First-principles data

PET-OMat-S (machine-learned potential) gives the (110) surface of MoFe2Pt3 (P4/mmm) (5.7 Å film) a surface energy of 2.39 J m-2. r²SCAN gives the (100) facet of NaBaAgSnSe4 (#82) (slab thickness = 11.1 Å) a surface energy of 0.28 J m-2. MACE-MPA-0 (machine-learned potential) predicts that the (110) facet of Nb4Mo3Cr (#123) (slab thickness = 4.5 Å) has a surface energy of 2.27 J m-2. HSE06 gives the (101) surface of BaBiS2F (P4/nmm) (11.8 Å film) a surface energy of 0.44 J m-2. SevenNet-l3i5 (machine-learned potential) predicts that the (11-20) facet of La2CoSi (#160) (slab thickness = 10.1 Å) has a surface energy of 0.90 J m-2. PET-OMat-S (machine-learned potential) predicts that the (110) facet of Pt5Al (#123) (slab thickness = 5.9 Å) has a surface energy of 1.72 J m-2. PBEsol gives the (110) facet of Nb5Ru (#123) (slab thickness = 4.5 Å) a surface energy of 2.51 J m-2. r²SCAN+D3(BJ)-ATM predicts that the (110) facet of MgZrPd2 (#225) (slab thickness = 9.2 Å) has a surface energy of 1.61 J m-2. r²SCAN predicts that the (110) surface of W2MoCo3 (Pmm2) (8.5 Å film) has a surface energy of 2.74 J m-2. PBEsol predicts that the (101) facet of Ta4VGe3 (#140) (slab thickness = 11.1 Å) has a surface energy of 2.18 J m-2. r²SCAN gives the (110) facet of MnRh2Ga (#225) (slab thickness = 6.3 Å) a surface energy of 1.94 J m-2. HSE12s predicts that the (100) facet of Ba2In3Bi2 (#12) (slab thickness = 17.3 Å) (remark: doubtful: it includes the strain energy of another functional's geometry) has a surface energy of 0.36 J m-2. r²SCAN+D3(BJ)-ATM gives the (001) facet of Y2Pt (#62) (slab thickness = 4.4 Å) (remark: doubtful: it includes the strain energy of another functional's geometry) a surface energy of 0.93 J m-2. r²SCAN predicts that the (010) surface of Ti3Ir2NiInAl2 (Amm2) (6.2 Å film) has a surface energy of 2.74 J m-2. HSEsol gives the (111) facet of RhNi3 (#221) (slab thickness = 8.2 Å) (remark: doubtful: it includes the strain energy of another functional's geometry) a surface energy of 1.52 J m-2. HSE06 predicts that the (11-20) facet of Sr2PdCuAs2 (#187) (slab thickness = 8.4 Å) (remark: doubtful: it includes the strain energy of another functional's geometry) has a surface energy of 0.95 J m-2.